Relaxed structures from a DFT study of AlCl3 adsorbed on Al/Sc-terminated Al3Sc(111) precovered with 2.5 (MeCp) per nm²

They can include metastable forms and reference structures, such as a clean host or a free molecule. Learned potentials proposed many of the starting structures, and made any amorphous part.

A slab (Al85C30Cl3H35Sc28), relaxed in rev-vdW-DF2 with the first 56 atoms held:
181
Lattice="15.3199 0 0 -7.66 13.2674 0 0 0 25" pbc="T T F"
Sc 0 0 6
Al 7.66 0 6
Al 2.736 0.948 6
Al 10.396 0.948 6
Sc 5.471 1.895 6
Al 13.131 1.895 6
Al 0.547 2.843 6
Al 8.207 2.843 6
Al 3.283 3.791 6
Sc 10.943 3.791 6
Al -1.641 4.738 6
Al 6.019 4.738 6
Sc 1.094 5.686 6
Al 8.754 5.686 6
Al -3.83 6.634 6
Al 3.83 6.634 6
Al -1.094 7.581 6
Sc 6.566 7.581 6
Al 1.641 8.529 6
Al 9.301 8.529 6
Sc -3.283 9.477 6
Al 4.377 9.477 6
Al -0.547 10.424 6
Al 7.113 10.424 6
Al -5.471 11.372 6
Sc 2.189 11.372 6
Al -2.736 12.32 6
Al 4.924 12.32 6
Al 6.019 0.316 8.364
Al 13.678 0.316 8.364
Al 1.094 1.264 8.364
Sc 8.754 1.264 8.364
Al 3.83 2.211 8.364
Al 11.49 2.211 8.364
Sc -1.094 3.159 8.364
Al 6.566 3.159 8.364
Al 1.641 4.107 8.364
Al 9.301 4.107 8.364
Sc 4.377 5.054 8.364
Al 12.037 5.054 8.364
Al -0.547 6.002 8.364
Al 7.113 6.002 8.364
Al 2.189 6.95 8.364
Sc 9.848 6.95 8.364
Al -2.736 7.897 8.364
Al 4.924 7.897 8.364
Sc 0 8.845 8.364
Al 7.66 8.845 8.364
Al -4.924 9.793 8.364
Al 2.736 9.793 8.364
Al -2.189 10.74 8.364
Sc 5.471 10.74 8.364
Al 0.547 11.688 8.364
Al 8.207 11.688 8.364
Sc -4.377 12.636 8.364
Al 3.283 12.636 8.364
Sc 12.05 0.634 10.745
Sc 2.216 2.504 10.721
Sc 7.694 4.442 10.735
Sc -2.167 6.298 10.714
Sc 3.271 8.22 10.72
Sc 8.734 10.127 10.7
Al 3.832 11.069 10.704
Sc -1.061 12.014 10.694
Al 6.557 12.028 10.726
Al -6.008 12.928 10.74
Al 4.409 0.603 10.844
Al -0.565 1.622 10.812
Al 7.088 1.583 10.797
Al 9.86 2.531 10.814
Al 4.951 3.482 10.841
Al 12.541 3.474 10.768
Al 0.038 4.434 10.825
Al 2.717 5.388 10.776
Al 10.416 5.418 10.842
Al 5.485 6.329 10.829
Al 8.188 7.323 10.765
Al -4.353 8.265 10.754
Al -1.671 9.19 10.824
Al 6.005 9.164 10.812
Al 1.043 10.073 10.767
Al -3.809 11.043 10.798
Al 1.632 13.013 10.757
Al 0.536 7.271 10.861
Al 2.716 0.798 13.038
Al 3.285 3.891 13.036
Al -1.652 4.607 13.023
Al 8.736 5.876 13.044
Al -3.741 6.887 13.046
Al 7.046 10.504 13.008
Sc 2.164 11.399 13.02
Al 8.159 2.748 13.077
Al 0.542 2.791 13.126
Al 6.014 4.802 13.133
Al 3.791 6.567 13.085
Al -1.177 7.76 13.146
Al 9.447 8.564 13.113
Al 4.302 9.589 13.07
Al -5.357 11.289 13.138
Al -2.756 12.151 13.145
Al 7.702 0.014 13.153
Al 10.381 0.931 13.16
Al 1.604 8.618 13.169
Al 4.913 12.266 13.185
Sc -7.642 13.242 13.165
Al 13.132 1.881 13.342
Al -0.584 10.435 13.29
Sc 10.851 3.849 13.442
Sc 6.509 7.706 13.548
Sc 5.372 1.896 13.6
Sc 1.026 5.708 13.614
Sc -3.311 9.491 14.512
C 9.855 5.27 15.2
H 9.301 6.21 15.232
C 9.282 3.978 15.443
C 5.249 8.817 15.405
H 4.347 9.432 15.432
H 2.742 2.469 15.497
H 8.216 3.783 15.461
C 11.257 5.167 15.491
C 6.582 9.338 15.478
H 6.84 10.397 15.517
C 3.796 2.208 15.576
H -1.394 4.766 15.596
C -0.4 5.204 15.61
H -3.372 6.003 15.558
Al 13.732 0.509 15.678
C 4.303 0.88 15.683
C -0.089 6.59 15.709
H -0.803 7.408 15.731
Cl -7.216 12.768 15.727
H -3.97 13.25 15.683
H 9.613 1.043 15.835
C 4.876 3.104 15.786
H 4.803 4.187 15.832
C 0.807 4.476 15.8
C 5.313 7.437 15.764
H -1.238 12.186 15.826
C 10.297 3.107 15.913
H 0.867 3.397 15.921
C 11.512 3.839 15.91
H 4.466 6.771 15.908
C 7.431 8.279 15.891
C 5.697 0.952 15.965
C 6.04 2.329 16.011
C 1.847 5.417 16.024
C 1.298 6.728 15.998
H 1.601 8.879 15.986
C 6.649 7.115 16.107
H 8.48 8.39 16.137
H 7.654 0.113 16.287
H 7.016 2.695 16.314
H 12.457 3.449 16.28
H 2.871 5.166 16.293
H 6.73 4.971 16.421
H 10.229 7.712 16.443
H -5.627 10.393 16.424
Cl 4.678 12.256 16.423
C -1.064 13.108 16.399
C 10.07 1.766 16.532
H 3.019 7.943 16.509
C 1.927 7.978 16.53
C -4.381 8.527 16.531
C -4.655 9.917 16.532
H -0.324 10.225 16.478
C -2.991 8.355 16.746
C -3.423 10.595 16.738
H -3.307 11.668 16.849
H 11.005 1.33 16.9
C 7.042 5.907 16.899
H -2.486 7.403 16.894
C -2.387 9.63 16.891
H 8.121 5.859 17.083
Cl 14.029 1.932 17.29
C -0.962 9.86 17.3
H 9.387 1.868 17.393
H -1.235 12.877 17.465
H 1.634 8.111 17.585
H -0.524 8.923 17.669
H 6.543 5.949 17.882
H -0.903 10.597 18.114

A slab (Al85C30Cl3H35Sc28), relaxed in rev-vdW-DF2 with the first 56 atoms held:
181
Lattice="15.3199 0 0 -7.66 13.2674 0 0 0 25" pbc="T T F"
Sc 0 0 6
Al 7.66 0 6
Al 2.736 0.948 6
Al 10.396 0.948 6
Sc 5.471 1.895 6
Al 13.131 1.895 6
Al 0.547 2.843 6
Al 8.207 2.843 6
Al 3.283 3.791 6
Sc 10.943 3.791 6
Al -1.641 4.738 6
Al 6.019 4.738 6
Sc 1.094 5.686 6
Al 8.754 5.686 6
Al -3.83 6.634 6
Al 3.83 6.634 6
Al -1.094 7.581 6
Sc 6.566 7.581 6
Al 1.641 8.529 6
Al 9.301 8.529 6
Sc -3.283 9.477 6
Al 4.377 9.477 6
Al -0.547 10.424 6
Al 7.113 10.424 6
Al -5.471 11.372 6
Sc 2.189 11.372 6
Al -2.736 12.32 6
Al 4.924 12.32 6
Al 6.019 0.316 8.364
Al 13.678 0.316 8.364
Al 1.094 1.264 8.364
Sc 8.754 1.264 8.364
Al 3.83 2.211 8.364
Al 11.49 2.211 8.364
Sc -1.094 3.159 8.364
Al 6.566 3.159 8.364
Al 1.641 4.107 8.364
Al 9.301 4.107 8.364
Sc 4.377 5.054 8.364
Al 12.037 5.054 8.364
Al -0.547 6.002 8.364
Al 7.113 6.002 8.364
Al 2.189 6.95 8.364
Sc 9.848 6.95 8.364
Al -2.736 7.897 8.364
Al 4.924 7.897 8.364
Sc 0 8.845 8.364
Al 7.66 8.845 8.364
Al -4.924 9.793 8.364
Al 2.736 9.793 8.364
Al -2.189 10.74 8.364
Sc 5.471 10.74 8.364
Al 0.547 11.688 8.364
Al 8.207 11.688 8.364
Sc -4.377 12.636 8.364
Al 3.283 12.636 8.364
Sc 12.065 0.636 10.727
Sc 2.176 2.51 10.738
Sc 7.615 4.428 10.684
Sc -2.196 6.352 10.675
Sc 3.314 8.234 10.689
Sc 8.779 10.085 10.744
Sc -1.064 12.004 10.719
Al 4.41 0.643 10.816
Al 7.115 1.614 10.811
Al 9.868 2.572 10.809
Al 4.892 3.476 10.837
Al 12.562 3.537 10.79
Al -0.004 4.492 10.792
Al 10.382 5.336 10.802
Al 2.701 5.398 10.835
Al 5.424 6.3 10.754
Al 8.248 7.235 10.752
Al 0.582 7.259 10.792
Al -4.389 8.179 10.768
Al -1.61 9.15 10.765
Al 6.029 9.211 10.762
Al 1.119 10.092 10.832
Al -3.847 11.08 10.816
Al 3.818 11.062 10.8
Al 6.615 12.021 10.797
Al -6.056 12.947 10.786
Al 1.677 12.969 10.825
Al -0.561 1.635 10.896
Al 7.722 0.109 13.043
Al 2.758 0.81 13.029
Sc 6.577 7.581 13.041
Al 4.99 12.232 13.012
Al 10.405 1.144 13.12
Al 12.968 2.126 13.104
Al 8.311 2.886 13.146
Al 0.554 3.112 13.096
Al 5.956 4.824 13.086
Al 11.416 6.502 13.084
Al -0.954 7.517 13.078
Al 4.468 9.458 13.123
Al -0.534 10.325 13.092
Al -2.739 12.238 13.118
Al 3.195 3.942 13.154
Al -1.664 4.781 13.225
Al 8.751 5.661 13.2
Al 3.806 6.649 13.249
Al 1.633 8.433 13.157
Al 9.311 8.416 13.192
Sc -3.265 9.399 13.162
Al 7.123 10.409 13.178
Al -5.45 11.334 13.329
Sc -0.042 0.089 13.534
Sc 5.447 1.917 13.512
Sc 2.181 11.405 13.494
Sc 1.091 5.746 14.405
Sc 10.876 3.897 14.458
H -1.356 2.522 15.347
C -0.836 1.566 15.409
H 10.907 0.347 15.572
C 13.862 0.307 15.646
C 4.289 1.259 15.645
C 0.57 1.391 15.581
H 1.311 2.188 15.606
Cl -2.928 8.763 15.649
C 2.781 12.633 15.579
H 12.793 0.147 15.719
H 3.377 0.673 15.704
C 5.603 0.725 15.712
C 4.395 2.675 15.69
H 3.571 3.38 15.749
Al -4.867 9.94 15.658
H 4.501 11.193 15.707
C 3.431 11.372 15.657
C 1.382 12.405 15.7
C 6.509 1.816 15.808
C 5.769 3.029 15.82
H 7.265 4.589 15.763
H -0.373 9.478 15.802
C 2.428 10.374 15.798
H -1.817 12.937 15.816
H 0.623 13.172 15.817
H 5.599 5.178 15.936
H 6.659 10.515 15.937
C 1.157 11.016 15.868
C 0.787 0.037 15.95
H 7.584 1.751 15.956
H 2.621 9.316 15.959
C 7.199 12.637 16.026
H 11.559 6.455 16.14
C 6.29 4.372 16.221
H 8.985 5.752 16.175
H 3.937 7.248 16.167
H -0.982 11.094 16.154
C 9.819 5.077 16.346
C 11.183 5.454 16.329
H -1.266 6.466 16.321
C -0.134 10.415 16.318
H -5.929 12.867 16.261
C -0.227 6.161 16.429
C 0.259 4.836 16.543
C 0.891 7.033 16.518
H 0.849 8.115 16.52
Cl 8.992 8.531 16.454
H -0.325 3.922 16.556
C 9.752 3.703 16.7
C 11.954 4.312 16.672
C 1.666 4.9 16.716
C 2.066 6.261 16.717
C 6.95 11.302 16.654
H -2.291 4.292 16.82
H 8.846 3.128 16.871
C 11.07 3.232 16.943
H 2.309 4.054 16.943
C 3.432 6.792 17.037
H 7.846 10.944 17.174
Cl -4.339 11.345 17.23
H 6.423 4.414 17.317
H 12.411 1.582 17.393
H 4.083 5.99 17.412
H -0.098 10.197 17.4
H 6.141 11.385 17.398
H 10.674 1.186 17.548
C 11.426 1.977 17.677
H 3.372 7.563 17.821
H 11.473 2.199 18.756

A slab (Al85C30Cl3H35Sc28), relaxed in rev-vdW-DF2 with the first 56 atoms held:
181
Lattice="15.3199 0 0 -7.66 13.2674 0 0 0 25" pbc="T T F"
Sc 0 0 6
Al 7.66 0 6
Al 2.736 0.948 6
Al 10.396 0.948 6
Sc 5.471 1.895 6
Al 13.131 1.895 6
Al 0.547 2.843 6
Al 8.207 2.843 6
Al 3.283 3.791 6
Sc 10.943 3.791 6
Al -1.641 4.738 6
Al 6.019 4.738 6
Sc 1.094 5.686 6
Al 8.754 5.686 6
Al -3.83 6.634 6
Al 3.83 6.634 6
Al -1.094 7.581 6
Sc 6.566 7.581 6
Al 1.641 8.529 6
Al 9.301 8.529 6
Sc -3.283 9.477 6
Al 4.377 9.477 6
Al -0.547 10.424 6
Al 7.113 10.424 6
Al -5.471 11.372 6
Sc 2.189 11.372 6
Al -2.736 12.32 6
Al 4.924 12.32 6
Al 6.019 0.316 8.364
Al 13.678 0.316 8.364
Al 1.094 1.264 8.364
Sc 8.754 1.264 8.364
Al 3.83 2.211 8.364
Al 11.49 2.211 8.364
Sc -1.094 3.159 8.364
Al 6.566 3.159 8.364
Al 1.641 4.107 8.364
Al 9.301 4.107 8.364
Sc 4.377 5.054 8.364
Al 12.037 5.054 8.364
Al -0.547 6.002 8.364
Al 7.113 6.002 8.364
Al 2.189 6.95 8.364
Sc 9.848 6.95 8.364
Al -2.736 7.897 8.364
Al 4.924 7.897 8.364
Sc 0 8.845 8.364
Al 7.66 8.845 8.364
Al -4.924 9.793 8.364
Al 2.736 9.793 8.364
Al -2.189 10.74 8.364
Sc 5.471 10.74 8.364
Al 0.547 11.688 8.364
Al 8.207 11.688 8.364
Sc -4.377 12.636 8.364
Al 3.283 12.636 8.364
Sc 12.068 0.644 10.733
Sc 2.193 2.527 10.697
Sc 7.661 4.424 10.744
Sc -2.183 6.327 10.665
Al 8.18 7.278 10.731
Sc 3.283 8.236 10.686
Sc 8.768 10.108 10.711
Al 3.843 11.056 10.735
Sc -1.073 11.996 10.718
Al 4.401 0.65 10.818
Al 7.096 1.576 10.789
Al 9.865 2.522 10.831
Al 12.558 3.515 10.773
Al 0.015 4.46 10.761
Al 2.692 5.378 10.799
Al 10.41 5.375 10.821
Al 5.442 6.305 10.793
Al 0.563 7.258 10.844
Al -4.345 8.241 10.808
Al 6.006 9.196 10.796
Al 1.059 10.046 10.789
Al -3.815 11.034 10.794
Al 6.573 12.012 10.822
Al -6.063 12.969 10.769
Al 1.645 12.989 10.761
Al -0.526 1.623 10.86
Al 4.916 3.47 10.857
Al -1.644 9.154 10.871
Al 2.714 0.901 13.009
Al -3.802 6.695 13.027
Al -2.791 12.267 13.026
Al 13.138 2.095 13.063
Al 8.173 2.722 13.062
Al 0.649 3.199 13.129
Al -1.501 4.795 13.063
Al 8.746 5.783 13.069
Al 3.711 6.621 13.063
Al 9.264 8.456 13.066
Al 7.094 10.416 13.145
Sc 2.184 11.332 13.066
Al -5.485 11.474 13.068
Al 4.869 12.222 13.115
Al 0.1 13.248 13.133
Al 10.397 0.892 13.152
Al 3.227 3.933 13.164
Al 5.954 4.76 13.182
Al -0.988 7.555 13.166
Sc 6.525 7.589 13.232
Al 4.361 9.494 13.176
Al -0.513 10.37 13.237
Al 1.65 8.417 13.306
Sc 15.239 0.05 13.532
Sc 10.856 3.842 13.537
Sc 5.439 1.872 13.613
Sc -3.362 9.507 13.759
Sc 1.319 5.766 15.059
C 9.596 4.92 15.414
Al 4.43 7.801 15.394
C 14.402 1.32 15.502
H 13.877 2.272 15.46
H 8.823 5.691 15.47
H -1.881 12.635 15.539
C 13.787 0.04 15.635
C 5.539 0.423 15.617
H 3.293 0.497 15.56
C 4.244 1.018 15.629
H 8.36 3.067 15.581
C 9.345 3.518 15.553
H -1.758 5.774 15.592
H -5.924 10.358 15.569
C 0.485 1.145 15.692
H 1.226 1.941 15.742
C 10.984 5.125 15.688
C -4.913 9.98 15.695
H 5.057 13.108 15.669
H 11.472 6.086 15.797
H 10.077 7.777 15.769
C -4.55 8.614 15.801
H 10.253 0.706 15.88
C 6.479 1.44 15.933
C 4.405 2.396 15.924
Cl 6.633 7.524 15.901
C 7.128 12.351 15.947
C 10.546 2.872 15.953
C 11.556 3.868 16.002
C -3.757 10.757 15.97
C -6.947 13.033 15.952
H 7.538 1.26 16.109
H 3.603 3.113 16.077
H 6.54 4.713 16.07
C -3.165 8.558 16.111
H -0.499 10.169 16.129
H 5.841 10.64 16.129
H -3.738 11.835 16.079
C 5.785 2.659 16.156
C -0.855 5.789 16.194
H 7.562 10.218 16.156
H -5.996 12.587 16.233
H 12.573 3.712 16.349
Cl 3.68 5.823 16.255
C -2.673 9.889 16.251
H -2.602 7.664 16.357
H -0.367 7.972 16.35
C 10.634 1.5 16.546
C 6.832 10.979 16.458
H -0.486 3.615 16.626
C -0.146 6.945 16.617
C -0.191 4.655 16.731
H 11.666 1.254 16.823
C 6.339 3.902 16.788
Cl 3.577 9.203 16.816
C -1.345 10.292 16.828
H -1.359 11.345 17.14
H 7.272 3.687 17.325
C 0.931 6.519 17.427
H 10.029 1.462 17.469
H 5.62 4.303 17.515
C 0.902 5.1 17.515
H 6.818 10.993 17.562
H -1.122 9.689 17.722
H 1.905 3.23 17.942
H 1.673 7.171 17.884
C 1.763 4.231 18.378
H 2.75 4.679 18.553
H 1.284 4.089 19.361

A slab (Al85C30Cl3H35Sc28), relaxed in rev-vdW-DF2 with the first 56 atoms held:
181
Lattice="15.3199 0 0 -7.66 13.2674 0 0 0 25" pbc="T T F"
Sc 0 0 6
Al 7.66 0 6
Al 2.736 0.948 6
Al 10.396 0.948 6
Sc 5.471 1.895 6
Al 13.131 1.895 6
Al 0.547 2.843 6
Al 8.207 2.843 6
Al 3.283 3.791 6
Sc 10.943 3.791 6
Al -1.641 4.738 6
Al 6.019 4.738 6
Sc 1.094 5.686 6
Al 8.754 5.686 6
Al -3.83 6.634 6
Al 3.83 6.634 6
Al -1.094 7.581 6
Sc 6.566 7.581 6
Al 1.641 8.529 6
Al 9.301 8.529 6
Sc -3.283 9.477 6
Al 4.377 9.477 6
Al -0.547 10.424 6
Al 7.113 10.424 6
Al -5.471 11.372 6
Sc 2.189 11.372 6
Al -2.736 12.32 6
Al 4.924 12.32 6
Al 6.019 0.316 8.364
Al 13.678 0.316 8.364
Al 1.094 1.264 8.364
Sc 8.754 1.264 8.364
Al 3.83 2.211 8.364
Al 11.49 2.211 8.364
Sc -1.094 3.159 8.364
Al 6.566 3.159 8.364
Al 1.641 4.107 8.364
Al 9.301 4.107 8.364
Sc 4.377 5.054 8.364
Al 12.037 5.054 8.364
Al -0.547 6.002 8.364
Al 7.113 6.002 8.364
Al 2.189 6.95 8.364
Sc 9.848 6.95 8.364
Al -2.736 7.897 8.364
Al 4.924 7.897 8.364
Sc 0 8.845 8.364
Al 7.66 8.845 8.364
Al -4.924 9.793 8.364
Al 2.736 9.793 8.364
Al -2.189 10.74 8.364
Sc 5.471 10.74 8.364
Al 0.547 11.688 8.364
Al 8.207 11.688 8.364
Sc -4.377 12.636 8.364
Al 3.283 12.636 8.364
Sc 12.048 0.634 10.745
Sc 2.214 2.503 10.72
Sc 7.692 4.442 10.735
Sc -2.169 6.297 10.714
Sc 3.269 8.219 10.72
Sc 8.732 10.127 10.7
Al 3.831 11.069 10.704
Sc -1.063 12.014 10.694
Al 6.555 12.028 10.726
Al -6.011 12.927 10.739
Al 4.408 0.603 10.844
Al -0.567 1.621 10.812
Al 7.085 1.582 10.795
Al 9.857 2.53 10.814
Al 4.949 3.482 10.841
Al 12.539 3.473 10.767
Al 0.035 4.433 10.825
Al 2.715 5.388 10.775
Al 10.414 5.418 10.842
Al 5.483 6.329 10.831
Al 8.186 7.323 10.765
Al -4.355 8.264 10.755
Al -1.673 9.191 10.821
Al 6.003 9.163 10.813
Al 1.042 10.074 10.766
Al -3.812 11.043 10.797
Al 1.63 13.013 10.757
Al 0.534 7.271 10.859
Al 2.712 0.796 13.036
Al 3.28 3.893 13.035
Al -1.66 4.605 13.023
Al 8.732 5.876 13.043
Al -3.745 6.884 13.048
Al 7.043 10.503 13.009
Sc 2.16 11.399 13.019
Al 8.151 2.747 13.076
Al 0.539 2.79 13.125
Al 6.011 4.801 13.136
Al 3.788 6.567 13.086
Al -1.183 7.763 13.142
Al 9.443 8.562 13.112
Al 4.298 9.589 13.07
Al -5.361 11.288 13.138
Al -2.759 12.149 13.144
Al 7.697 0.014 13.155
Al 10.378 0.929 13.159
Al 1.6 8.619 13.164
Al 4.91 12.266 13.186
Sc -7.646 13.242 13.164
Al 13.128 1.88 13.342
Al -0.588 10.435 13.292
Sc 10.842 3.847 13.441
Sc 5.364 1.894 13.601
Sc 1.017 5.709 13.604
Sc 6.503 7.706 13.553
Sc -3.318 9.489 14.514
C 9.835 5.264 15.196
H 9.279 6.204 15.23
C 9.261 3.972 15.434
C 5.251 8.826 15.412
H 4.354 9.448 15.435
H 2.722 2.462 15.486
H 8.194 3.777 15.451
C 11.235 5.162 15.495
C 6.588 9.339 15.479
H 6.852 10.396 15.517
C 3.775 2.203 15.569
H -1.408 4.764 15.59
C -0.416 5.207 15.599
H -3.394 5.999 15.565
Al 13.731 0.511 15.678
C 4.285 0.876 15.679
C -0.111 6.595 15.69
H -0.828 7.41 15.711
Cl -7.216 12.773 15.727
H -3.988 13.244 15.677
H 9.561 1.049 15.831
C 4.853 3.101 15.784
H 4.78 4.184 15.829
C 0.794 4.486 15.795
C 5.306 7.447 15.775
H -1.258 12.185 15.828
C 10.275 3.1 15.908
H 0.859 3.408 15.922
C 11.489 3.834 15.913
H 4.456 6.788 15.924
C 7.43 8.275 15.892
C 5.676 0.95 15.967
C 6.018 2.328 16.015
C 1.83 5.432 16.014
C 1.276 6.74 15.978
H 1.522 8.895 15.984
C 6.642 7.117 16.114
H 8.48 8.38 16.137
H 7.632 0.11 16.301
H 6.991 2.696 16.322
H 12.433 3.444 16.285
H 2.855 5.187 16.284
H 10.221 7.7 16.434
H 2.989 7.995 16.42
H -5.647 10.379 16.417
Cl 4.682 12.257 16.429
C -1.087 13.105 16.405
C 10.046 1.758 16.522
H 6.687 4.975 16.458
C 1.899 7.998 16.499
C -4.394 8.518 16.527
C -4.673 9.907 16.529
H -0.348 10.252 16.509
C -3.005 8.351 16.748
C -3.445 10.589 16.741
H 10.982 1.304 16.864
C 7.03 5.912 16.913
H -2.497 7.401 16.897
C -2.407 9.628 16.898
H -3.335 11.662 16.854
H 8.113 5.845 17.071
Cl 14.025 1.94 17.285
C -0.986 9.863 17.319
H 9.386 1.864 17.401
H -1.265 12.872 17.469
H 1.657 8.109 17.57
H -0.54 8.923 17.67
H 6.56 5.981 17.909
H -0.938 10.583 18.148

A slab (Al85C30Cl3H35Sc28), relaxed in rev-vdW-DF2 with the first 56 atoms held:
181
Lattice="15.3199 0 0 -7.66 13.2674 0 0 0 25" pbc="T T F"
Sc 0 0 6
Al 7.66 0 6
Al 2.736 0.948 6
Al 10.396 0.948 6
Sc 5.471 1.895 6
Al 13.131 1.895 6
Al 0.547 2.843 6
Al 8.207 2.843 6
Al 3.283 3.791 6
Sc 10.943 3.791 6
Al -1.641 4.738 6
Al 6.019 4.738 6
Sc 1.094 5.686 6
Al 8.754 5.686 6
Al -3.83 6.634 6
Al 3.83 6.634 6
Al -1.094 7.581 6
Sc 6.566 7.581 6
Al 1.641 8.529 6
Al 9.301 8.529 6
Sc -3.283 9.477 6
Al 4.377 9.477 6
Al -0.547 10.424 6
Al 7.113 10.424 6
Al -5.471 11.372 6
Sc 2.189 11.372 6
Al -2.736 12.32 6
Al 4.924 12.32 6
Al 6.019 0.316 8.364
Al 13.678 0.316 8.364
Al 1.094 1.264 8.364
Sc 8.754 1.264 8.364
Al 3.83 2.211 8.364
Al 11.49 2.211 8.364
Sc -1.094 3.159 8.364
Al 6.566 3.159 8.364
Al 1.641 4.107 8.364
Al 9.301 4.107 8.364
Sc 4.377 5.054 8.364
Al 12.037 5.054 8.364
Al -0.547 6.002 8.364
Al 7.113 6.002 8.364
Al 2.189 6.95 8.364
Sc 9.848 6.95 8.364
Al -2.736 7.897 8.364
Al 4.924 7.897 8.364
Sc 0 8.845 8.364
Al 7.66 8.845 8.364
Al -4.924 9.793 8.364
Al 2.736 9.793 8.364
Al -2.189 10.74 8.364
Sc 5.471 10.74 8.364
Al 0.547 11.688 8.364
Al 8.207 11.688 8.364
Sc -4.377 12.636 8.364
Al 3.283 12.636 8.364
Sc 12.04 0.632 10.72
Sc 2.214 2.515 10.717
Sc 7.684 4.446 10.732
Sc -2.173 6.306 10.7
Al 8.261 7.281 10.741
Sc 3.265 8.222 10.727
Al 5.993 9.193 10.733
Sc 8.732 10.103 10.692
Al 3.861 11.047 10.748
Sc -1.083 12.026 10.693
Al 1.634 12.997 10.749
Al 4.385 0.606 10.849
Al -0.532 1.562 10.834
Al 7.104 1.592 10.806
Al 9.859 2.54 10.828
Al 4.948 3.465 10.813
Al 12.574 3.473 10.809
Al 0.036 4.43 10.821
Al 2.731 5.387 10.81
Al 5.441 6.286 10.756
Al -4.359 8.256 10.795
Al -1.676 9.191 10.825
Al 1.044 10.088 10.758
Al -3.841 11.026 10.78
Al 6.571 12.019 10.818
Al -6.045 12.918 10.811
Al 10.424 5.39 10.85
Al 0.529 7.277 10.857
Al -1.598 4.683 13.039
Sc 6.57 7.6 13.016
Sc 2.172 11.376 13.034
Al 7.74 0 13.114
Al 2.677 0.818 13.06
Al 13.164 1.956 13.114
Al 0.526 2.824 13.106
Al 8.198 2.773 13.09
Al 3.337 3.867 13.07
Al 8.752 5.837 13.112
Al 3.916 6.622 13.137
Al -3.805 6.843 13.092
Al -1.196 7.731 13.141
Al 1.572 8.635 13.132
Al 7.039 10.369 13.077
Al -2.789 12.124 13.069
Al 4.851 12.233 13.138
Al 10.368 0.92 13.173
Al 6.02 4.794 13.169
Al 9.328 8.556 13.245
Al 4.369 9.487 13.234
Al -0.585 10.438 13.245
Al -5.397 11.308 13.17
Sc 5.428 1.862 13.515
Sc 10.912 3.849 13.561
Sc 1.114 5.749 13.568
Sc 7.595 13.186 13.736
Sc -3.295 9.498 14.427
H 3.502 0.162 15.535
C 4.332 0.863 15.538
C 5.711 0.513 15.589
C 10.042 5.056 15.594
H 9.381 5.922 15.599
H -1.541 12.772 15.591
C 4.233 2.266 15.734
C 11.464 5.09 15.664
C -0.118 5.643 15.728
H -3.246 5.99 15.678
C 6.444 1.705 15.843
C 9.642 3.704 15.773
C 0.897 4.652 15.801
H -1.187 5.462 15.789
C 0.518 6.915 15.757
H 0.021 7.879 15.825
C 14.336 0.742 15.905
H 1.152 1.489 15.86
H 3.3 2.807 15.878
H 8.617 3.363 15.875
H 0.724 3.587 15.921
C 11.922 3.766 15.896
C 2.147 5.315 15.871
C 1.923 6.72 15.874
H 2.685 8.751 15.894
H 7.878 9.685 15.858
H 5.15 12.386 15.947
C 6.195 12.688 15.889
H 11.535 0.86 15.971
H 13.742 1.646 15.967
H 7.513 1.736 16.038
C 5.538 2.792 15.954
C 10.796 2.901 15.981
H 3.113 4.851 16.041
H 5.234 4.943 16.02
H 3.942 7.498 16.003
C 7.288 11.776 15.999
C -6.845 12.536 16.036
C 0.455 0.674 16.084
H 12.951 3.494 16.121
H 6.135 9.96 16.075
H -0.084 10.135 16.117
H -5.845 12.15 16.206
H 9.809 1.013 16.325
H 6.897 4.44 16.345
C 2.915 7.756 16.305
C 7.134 10.33 16.35
C 10.789 1.488 16.477
C 5.845 4.158 16.491
H 10.643 7.587 16.518
C -4.036 8.463 16.537
C -2.617 8.469 16.6
C -4.476 9.806 16.57
H -5.511 10.127 16.587
H -1.98 7.59 16.673
C -2.172 9.817 16.694
C -3.33 10.64 16.657
H -3.334 11.721 16.778
C -0.769 10.279 16.97
H -0.755 11.349 17.223
H 2.901 7.838 17.405
H 7.251 10.222 17.442
H 11.016 1.466 17.556
H 5.642 4.181 17.575
H -0.348 9.732 17.828
Al 0.473 0.988 18.256
Cl -0.472 2.895 18.48
Cl 2.574 1.018 18.63
Cl 7.08 12.678 19.214
